{"compound": "trimethylsilylated amorphous SiO2 (2.1 OSiMe3 nm⁻², 2.1 OH nm⁻²)", "system": "band of the bend of OH bonded to Si (mixed with the Si-O stretch of OH bonded to Si; motion of the slab's own bonds; one mode per cell), cell area 1.5 nm²", "method": "PBEsol", "remark": "not checked against measurements; one small patch, and a learned potential made the glass; rough, from few k-points", "integrated IR absorption intensity per cell, summed over both in-plane polarisations [km/mol]": 290}